Calculated properties

We ran r2SCAN meta-GGA on a gold substitutional on zirconium (AuZr) in ordered PbZr₀.₅Ti₀.₅O₃ in R3m and found that its Au–O nearest-neighbour bond length for charge +1 is 1.98 Å, its Au displacement from the ideal lattice site, charge state +1 is 0.24 Å, its Au–O nearest-neighbour bond length for charge -2 is 1.97 Å, its Au displacement from the ideal lattice site, charge state -2 is 1.03 Å, its Au–O nearest-neighbour bond length for charge -3 is 1.97 Å and its Au displacement from the ideal lattice site, charge state -3 is 1.13 Å.